Computed values

According to DD-r²SCANH, AlKTe₂ in C2/c has a calculated direct band gap of 3.722 eV.
At the HSE06 hybrid DFT level, Al₃GaP₄ in Amm2 (remark: doubtful) shows an effective mass of electrons of 0.35 m_e.
At the HSE06 hybrid DFT level, Sn₂Au₃Co₃ in Pm (-2% uniaxial strain along [010]) shows a calculated bandgap of 0.00 eV.
At the AM05 level, Ag₃Rh₅ in Pmm2 (remark: doubtful: it includes the strain energy of another functional's geometry) shows a ΔEf of 0.31 eV atom⁻¹.